Computed values

Task: estimate the ωB97M-V//ωB97X-D3(BJ) result for the gas-phase dissociative ionization e⁻ + TaF3 → TaF2⁺ + F + 2 e⁻ (remark: not checked against measurements).
Answer: thermochemical threshold E$_{th}$(0 K) 14.69 eV

Task: estimate the CCSD(T)//ωB97X-D3(BJ) result for dissociative electron attachment to gas-phase CoF$_{3}$ yielding CoF$_{2}$⁻ + F (remark: not checked against measurements; spin-contaminated).
Answer: thermochemical threshold E$_{th}$(0 K) 1.23 eV

Q: What does ωB97M-V//ωB97X-D3(BJ) give for the gas-phase dissociative ionization e⁻ + SnCl3(NH2) → SnCl3⁺ + NH2 + 2 e⁻ (remark: not checked against measurements)?
A: The thermochemical threshold E$_{th}$(0 K) is 11.70 eV.

Task: estimate the r²SCAN-D4//ωB97X-D3(BJ) result for the fragmentation of an isolated HfCl$_{2}$(OH) molecule into HfCl$_{2}$⁻ and OH upon electron attachment (remark: not checked against measurements).
Answer: thermochemical threshold E$_{th}$(0 K) 4.58 eV

Q: What does r²SCAN-D4//ωB97X-D3(BJ) give for the gas-phase ion-pair formation e⁻ + Zr(MeCp)2Me → Zr(MeCp)2⁺ + CH3⁻ + e⁻ (remark: not checked against measurements)?
A: The thermochemical threshold E$_{th}$(0 K) is 7.99 eV.

Task: estimate the r²SCAN-D4//ωB97X-D3(BJ) result for the gas-phase dissociative ionization e⁻ + MoOCl4 → MoOCl3 + Cl⁺ + 2 e⁻ (remark: not checked against measurements).
Answer: thermochemical threshold E$_{th}$(0 K) 15.36 eV

Task: estimate the PBE0-D3(BJ)//ωB97X-D3(BJ) result for the gas-phase dissociative electron attachment e⁻ + CF4 → CF3 + F⁻ (remark: not checked against measurements).
Answer: thermochemical threshold E$_{th}$(0 K) 2.18 eV

Q: What does PBE0-D3(BJ)//ωB97X-D3(BJ) give for the H⁻ + C$_{2}$H$_{3}$⁺ ion-pair channel of gas-phase C$_{2}$H$_{4}$ under electron impact (parent molecule: ethylene) (remark: not checked against measurements)?
A: The thermochemical threshold E$_{th}$(0 K) is 12.67 eV.

Task: estimate the PBE0-D3(BJ)//ωB97X-D3(BJ) result for the gas-phase dissociative electron attachment e⁻ + Zr(OtBu) → Zr⁻ + OtBu (remark: not checked against measurements; an atom's spin-orbit lowering may be too small).
Answer: thermochemical threshold E$_{th}$(0 K) 4.26 eV

Q: What does CCSD(T)//ωB97X-D3(BJ) give for the gas-phase dissociative electron attachment e⁻ + Se(SiMe3)Cl → Se(SiMe3)⁻ + Cl (remark: not checked against measurements)?
A: The thermochemical threshold E$_{th}$(0 K) is 0.09 eV.

Q: What does ωB97M-V//ωB97X-D3(BJ) give for the gas-phase dissociative ionization e⁻ + ZrCl3(NMe2) → ZrCl2(NMe2) + Cl⁺ + 2 e⁻ (remark: not checked against measurements)?
A: The thermochemical threshold E$_{th}$(0 K) is 17.98 eV.

Q: What does ωB97M-V//ωB97X-D3(BJ) give for the gas-phase dissociative ionization e⁻ + HfCp2Br2 → HfCpBr2⁺ + Cp + 2 e⁻ (remark: not checked against measurements)?
A: The thermochemical threshold E$_{th}$(0 K) is 10.71 eV.

Task: estimate the B2GP-PLYP-D3(BJ)//ωB97X-D3(BJ) result for the gas-phase ion-pair formation e⁻ + SiH3(NMe2) → SiH2(NMe2)⁺ + H⁻ + e⁻ (remark: not checked against measurements).
Answer: thermochemical threshold E$_{th}$(0 K) 9.36 eV

Task: estimate the ωB97M-V//ωB97X-D3(BJ) result for the gas-phase electron-impact dissociative ionization IrCl + e⁻ → Ir⁺ + Cl + 2e⁻ (remark: not checked against measurements; a ground state's spin is unsure).
Answer: thermochemical threshold E$_{th}$(0 K) 12.47 eV

Q: What does PBE0-D3(BJ)//ωB97X-D3(BJ) give for ion-pair production of [CH$_{3}$]⁺ and [CH$_{3}$]⁻ from C$_{2}$H$_{6}$ by electron impact in the gas phase (parent molecule: ethane) (remark: not checked against measurements)?
A: The thermochemical threshold E$_{th}$(0 K) is 13.81 eV.

Q: What does r²SCAN-D4//ωB97X-D3(BJ) give for the gas-phase electron–NCl$_{3}$ collision process yielding the NCl$_{2}$⁺ fragment ion, a neutral Cl atom and 2 free electrons (remark: not checked against measurements)?
A: The thermochemical threshold E$_{th}$(0 K) is 11.35 eV.

Q: What does PBE0-D3(BJ)//ωB97X-D3(BJ) give for non-resonant production of the Te⁺/O⁻ ion pair by electron impact on gaseous TeO (remark: not checked against measurements)?
A: The thermochemical threshold E$_{th}$(0 K) is 11.31 eV.

Task: estimate the ωB97M-V//ωB97X-D3(BJ) result for the gas-phase dissociative ionization e⁻ + InMeF(dmp) → InF(dmp)⁺ + CH3 + 2 e⁻ (dmp: 3-dimethylaminopropyl) (remark: not checked against measurements).
Answer: thermochemical threshold E$_{th}$(0 K) 8.77 eV

Q: What does r²SCAN-D4//ωB97X-D3(BJ) give for the gas-phase electron–RuClBr$_{3}$ collision process yielding the RuBr$_{3}$⁺ fragment ion, a neutral Cl atom and 2 free electrons (remark: not checked against measurements; a ground state's spin is unsure)?
A: The thermochemical threshold E$_{th}$(0 K) is 11.55 eV.

Task: estimate the PBE0-D3(BJ)//ωB97X-D3(BJ) result for the gas-phase dissociative electron attachment e⁻ + PH(tBu) → PH + tBu⁻ (remark: not checked against measurements).
Answer: thermochemical threshold E$_{th}$(0 K) 2.73 eV

Task: estimate the r²SCAN-D4//ωB97X-D3(BJ) result for the gas-phase dissociative ionization e⁻ + WOCl4(SMe2) → WOCl4 + Me2S⁺ + 2 e⁻ (remark: not checked against measurements).
Answer: thermochemical threshold E$_{th}$(0 K) 9.06 eV

Q: What does ωB97M-V//ωB97X-D3(BJ) give for the gas-phase ion-pair formation e⁻ + Si(iPr)Cl3 → Si(iPr)Cl2⁺ + Cl⁻ + e⁻ (remark: not checked against measurements)?
A: The thermochemical threshold E$_{th}$(0 K) is 8.27 eV.

Q: What does B2GP-PLYP-D3(BJ)//ωB97X-D3(BJ) give for the gas-phase dissociative electron attachment e⁻ + SnCl4(OMe2) → SnCl4⁻ + Me2O (remark: not checked against measurements)?
A: The thermochemical threshold E$_{th}$(0 K) is -2.05 eV.

Q: What does B2GP-PLYP-D3(BJ)//ωB97X-D3(BJ) give for the gas-phase dissociative ionization e⁻ + NbOF → NbF⁺ + O + 2 e⁻ (remark: not checked against measurements; an electronic state is unsure)?
A: The thermochemical threshold E$_{th}$(0 K) is 14.98 eV.

Q: What does r²SCAN-D4//ωB97X-D3(BJ) give for the gas-phase dissociative ionization e⁻ + SbHF2 → SbF2 + H⁺ + 2 e⁻ (remark: not checked against measurements)?
A: The thermochemical threshold E$_{th}$(0 K) is 16.23 eV.

Task: estimate the ωB97M-V//ωB97X-D3(BJ) result for the gas-phase dissociative electron attachment e⁻ + Ru(EtCp)Et → RuEt + EtCp⁻ (remark: not checked against measurements; a species has a lower, rearranged form).
Answer: thermochemical threshold E$_{th}$(0 K) 2.59 eV

Q: What does CCSD(T)//ωB97X-D3(BJ) give for the gas-phase dissociative ionization e⁻ + Al(iPr)Cl → Al(iPr)⁺ + Cl + 2 e⁻ (remark: not checked against measurements)?
A: The thermochemical threshold E$_{th}$(0 K) is 10.94 eV.

Task: estimate the PBE0-D3(BJ)//ωB97X-D3(BJ) result for the gas-phase dissociative ionization e⁻ + BEt2 → BEt⁺ (rearranged) + C2H5 + 2 e⁻ (remark: not checked against measurements).
Answer: thermochemical threshold E$_{th}$(0 K) 11.46 eV

Task: estimate the B2GP-PLYP-D3(BJ)//ωB97X-D3(BJ) result for the gas-phase ion-pair formation e⁻ + Hf(NMe2)2(OEt) → Hf(NMe2)(OEt)⁺ + NMe2⁻ + e⁻ (remark: not checked against measurements).
Answer: thermochemical threshold E$_{th}$(0 K) 9.09 eV

Q: What does PBE0-D3(BJ)//ωB97X-D3(BJ) give for the gas-phase ion-pair formation e⁻ + WF6(NHMe2) → WF6⁻ + HNMe2⁺ + e⁻ (remark: not checked against measurements)?
A: The thermochemical threshold E$_{th}$(0 K) is 5.69 eV.

Task: estimate the ωB97M-V//ωB97X-D3(BJ) result for the gas-phase ion-pair process e⁻ + Fe(CO)(NO)$_{2}$ → Fe(CO)(NO)⁺ + NO⁻ + e⁻ (remark: not checked against measurements; spin-contaminated; a ground state's spin is unsure).
Answer: thermochemical threshold E$_{th}$(0 K) 8.83 eV

Q: What does CCSD(T)//ωB97X-D3(BJ) give for the process C$_{2}$H$_{5}$(g) + e⁻ → C$_{2}$H$_{4}$(g) + H⁺(g) + 2e⁻ (parent molecule: ethyl radical) (remark: not checked against measurements)?
A: The thermochemical threshold E$_{th}$(0 K) is 15.10 eV.